DFT results

We ran GGA-PBE on diamond cubic Si in Fd-3m (remark: doubtful: it includes the strain energy of another functional's geometry) and found that its E − E$_{lonsdaleite}$ is -10.70 meV/atom.